Ta2IrAl3 in P63/mmc / PET-MAD-S 1.6 (machine-learned potential) (remark: without LO-TO splitting) / highest zone-center phonon frequency 532 cm-1
ZnHgSSe in P3m1 / Stillinger-Weber (force field) (remark: without LO-TO splitting) / highest zone-center phonon frequency 408 cm-1
Pt3Rh3Al2 in Pmmm / PET-OMat-S (machine-learned potential) (remark: without LO-TO splitting) / highest zone-center phonon frequency 265 cm-1
BaSnCu2P2 in P-3m1 / SevenNet-0 (machine-learned potential) (remark: without LO-TO splitting) / highest zone-center phonon frequency 248 cm-1
Ca2Pd2GaSn3 in Cm / PET-OMat-S (machine-learned potential) (remark: without LO-TO splitting) / highest zone-center phonon frequency 179 cm-1
SrCuOF in P4/nmm / BLYP+D3(BJ) (remark: without LO-TO splitting) / highest zone-center phonon frequency 408 cm-1
C3H6N8 in P-1, under an applied pressure of 1 GPa / PET-OMAD-S+D3(BJ) (machine-learned potential) (remark: without LO-TO splitting) / highest zone-center phonon frequency 3344 cm-1
Ni2Pt7 in Fmmm / DFT-PBEsol (remark: without LO-TO splitting) / highest zone-center phonon frequency 216 cm-1
Sr3MnBi2O9 in P-3m1 / CHGNet 0.3.0 (machine-learned potential) (remark: without LO-TO splitting) / highest zone-center phonon frequency 556 cm-1
Ge5C3 in P-43m / GFN1-xTB (tight binding) (remark: without LO-TO splitting) / highest zone-center phonon frequency 512 cm-1
Co2NiPt2 in R3m / DFT-PBEsol (remark: without LO-TO splitting) / highest zone-center phonon frequency 228 cm-1
In4Bi in P-3m1 / DFT (LDA) (remark: without LO-TO splitting) / highest zone-center phonon frequency 119 cm-1